Computed values

BEEF-vdW + harmonic transition-state theory on rescaled rev-vdW-DF2 geometries and vibrations run on outward migration of hydrogen at Cu(111), the most weakly bound atom of an adsorbed layer of 15.8 H atoms/nm² (8 per cell), with the others left on the surface, from its most stable site 2.15 to 4.3 Å deep to that up to 2.15 Å deep, no tunneling (remark: not checked against measurements; the saddle leads to a state with another adatom moved) finished: log₁₀(k/s⁻¹) at 200 °C = 10.8, log₁₀(k/s⁻¹) at 300 °C = 11.2, log₁₀(k/s⁻¹) at 400 °C = 11.4